{"compound": "Zn-doped rock-salt CaO (1 Zn replacing Ca in 16 formula units)", "system": "stress-free, space group I4mm, pseudocubic axes a ≤ b ≤ c", "method": "r2SCAN+rVV10", "remark": "not checked against measurements; functionals give different space groups; includes local shifts around the defects", "average a-axis polar displacement of calcium atoms [Å]": 0.000, "mean Ca polar displacement ⟨ub⟩ [Å]": 0.000, "average polar shift of Ca in the c direction [Å]": 0.001, "ionic polarisation (point-charge model, formal valences) [μC/cm2]": 0.3}